| crystal | space group | system | functional | largest spin moment on one atom [μB] |
|---|---|---|---|---|
| FeZnAsCl | Cm | on the lattice of MnZnAsCl | PBE+D3(BJ) | 3.213 |